Calculations on NiTc2O8 (P-3m1) with r²SCAN+U+rVV10 yield a magnetisation of 0.14 T. Calculations on radium ytterbium manganese oxide (Ra4YbMn3O12) (R-3m, rhombohedral) with r²SCAN+U yield a magnetisation of 0.041 T and a spin polarisation at Fermi level of 96 %.